Computed values

When the Mg-Ti-Ir-Ga compound MgTiIrGa (F-43m) is calculated with DFT (PBEsol), the m_e* is 0.89 mₑ.
When Ra₂ScBiO₆ (radium scandium bismuth oxide) (Fm-3m) is calculated with v2-sregTM (remark: doubtful), the m_e* is 0.38 mₑ.